Simulation summary

Y3Pd5 (Cmcm), (111) face by r2SCAN -> work function 3.9 eV
BaIr2B2 (I4/mmm), (001) face by r2SCAN -> work function 2.2 eV
YZrSb (I4/mmm), (001) surface by r2SCAN -> work function 2.4 eV
Ti2Os4SnGe (P4/mmm), (113) surface by r2SCAN -> work function 4.3 eV
ZrTe3 (P21/m), (001) face by r2SCAN+rVV10 -> work function 5.0 eV
Ti2BeN (Cmcm), (150) surface by PBEsol -> work function 3.8 eV
ScTi8O6 (P2/m), (001) face by r2SCAN -> work function 2.7 eV
La5ThAlGe5 (P21/m), (23-1) face by PBEsol -> work function 3.3 eV
Co3Ni2Pt (C2), (001) face by r2SCAN -> work function 5.1 eV
Pt3Bi2Sb (Cmcm), (110) surface by PBEsol -> work function 4.5 eV
ordered ScAs0.5P0.5 (P63/mmc), (10-10) face by r2SCAN -> work function 4.7 eV
Sc2Ta3Hg2C4 (P63/mmc), (0001) face by r2SCAN -> work function 4.3 eV